DFT results

RuSn2 (No. 140), Fe substituting for Sn, substituted fraction x = 1/16 by DFT-PBEsol -> density of electronic states g(E) within roughly 0.4 eV on either side of the Fermi level 0.690 states/eV per atom, spin polarization ratio near the Fermi energy -4.27 %, total magnetic moment per cell 3.197 Bohr magnetons, largest atomic spin magnetic moment 3.034 Bohr magnetons
Ag4GeSb3Te8 (No. 166), Se substituting for Te (next to 3 Ag and 3 Sb), with 6.25% selenium by DFT-HSE06 -> density of electronic states g(E) within roughly 0.4 eV on either side of the Fermi level 0.219 states/eV per atom
Al8C3N4 (No. 166), Cl substituting for C (4-fold site), substituted fraction x = 1/12 by EV93 -> density of electronic states g(E) within roughly 0.4 eV on either side of the Fermi level 0.091 states/eV per atom
IrNiV6 (No. 200) by DFT-PBEsol -> density of electronic states g(E) within roughly 0.4 eV on either side of the Fermi level 1.004 states/eV per atom
Mn2Ni5Si (No. 55) by DFT-PBEsol -> density of electronic states g(E) within roughly 0.4 eV on either side of the Fermi level 0.617 states/eV per atom, spin polarization ratio near the Fermi energy -15.15 %, largest atomic spin magnetic moment 3.285 Bohr magnetons
C7Hf2Nb2Ta3 (No. 166), Mn substituting for Nb, with 16.7% manganese by DFT-PBEsol -> density of electronic states g(E) within roughly 0.4 eV on either side of the Fermi level 0.308 states/eV per atom, spin polarization ratio near the Fermi energy 0.48 %, total magnetic moment per cell 2.384 Bohr magnetons, largest atomic spin magnetic moment 2.180 Bohr magnetons
AuGaSc (No. 157) by OFR2 -> density of electronic states g(E) within roughly 0.4 eV on either side of the Fermi level 0.324 states/eV per atom
Hf5ZrN6 (P-6) by DFT-r2SCAN -> density of electronic states g(E) within roughly 0.4 eV on either side of the Fermi level 0.494 states/eV per atom, alloy formation enthalpy from the P-62m parent compounds ZrN and HfN 8.109 meV per atom
Ge2O6SnZn (No. 146), neutral missing Zn atom, periodic cell with 40 atoms by DFT-PBEsol -> density of electronic states g(E) within roughly 0.4 eV on either side of the Fermi level 0.122 states/eV per atom
AlB2-type B2Mg by DFT-PBEsol -> density of electronic states g(E) within roughly 0.4 eV on either side of the Fermi level 0.218 states/eV per atom
Al2CaPdPt (No. 129), neutral Al antisite on the Pt site, periodic cell with 40 atoms by DFT-PBEsol -> density of electronic states g(E) within roughly 0.4 eV on either side of the Fermi level 0.489 states/eV per atom
Cu5Pt3 (No. 65) by r2SCAN+rVV10+SOC -> density of electronic states g(E) within roughly 0.4 eV on either side of the Fermi level 0.655 states/eV per atom
Al2Mg6Sr (No. 123), neutral Sr antisite on the Mg site (site 1 of 3), periodic cell with 72 atoms by optB88-vdW -> density of electronic states g(E) within roughly 0.4 eV on either side of the Fermi level 0.457 states/eV per atom
Cu8In3Sn (No. 8) by BEEF-vdW -> density of electronic states g(E) within roughly 0.4 eV on either side of the Fermi level 0.230 states/eV per atom
Ga2LaSc2 (No. 139), Ta substituting for Sc, substituted fraction x = 1/10 by optB88-vdW -> density of electronic states g(E) within roughly 0.4 eV on either side of the Fermi level 1.018 states/eV per atom
Hf6In5Sb (Cmmm) by DFT-r2SCAN -> density of electronic states g(E) within roughly 0.4 eV on either side of the Fermi level 0.556 states/eV per atom